compound	space group	expt.	functional	remark	net magnetization [μB/atom]
LiBeAsO4	R3	-	r²SCAN	-	0.00
NaLi2Cu(CO3)(PO4)	P2_1/m	-	r²SCAN+U	-	0.00
Sr3Al2O6	I4/mmm	-	r²SCAN+rVV10	-	0.00
Ca(SCN)2	C2/c	-	r²SCAN	-	0.00
Al2TeS2	Cc	-	r²SCAN	-	0.00
Ba3SnRuO7	Cmcm	-	r²SCAN	-	0.00
Ti3Ge	I-4	-	r²SCAN	the magnetic order is undecided	0.00
MgGa2Se2S2	R-3m	-	r²SCAN+rVV10	-	0.00
ScCoGa4	Cmcm	-	r²SCAN	-	0.00
K4ZnAs2	R-3m	-	r²SCAN+rVV10	-	0.00
GaSe2	P2_1/c	-	r²SCAN+rVV10	-	0.00
calcite-type ScBO3	-	-	SCAN	-	0.00
MgSb2O6	Pbcn	-	HSE	-	0.00
Ti2NbTl	P4/mmm	-	r²SCAN	-	0.00
D023 HfAl3	-	-	revTPSS	-	0.00
Ta2NbTe6	C2/m	-	r²SCAN+rVV10	-	0.00
BaGdZn2Ge2	P-3m1	-	r²SCAN	-	1.30
CsNdCdTe3	Cmcm	-	r²SCAN+rVV10	4f moments left out	0.00
NaAgCdSe2	P3m1	-	r²SCAN	-	0.00
CaCoSi2	P2_1/m	-	r²SCAN	-	0.00
TiCrIr2B2	P-62m	TiCrIr2B2 (phase not stated): saturation moment per atom 0.0083 μB (2 K, at 5 T)	r²SCAN	the magnetic order is undecided	0.12
LaMn6Ge6	Cmmm	-	r²SCAN	-	0.00
PbMoF6	P-1	-	r²SCAN	the magnetic order is undecided	0.25
HfTa2N	P4/nmm	-	r²SCAN	-	0.00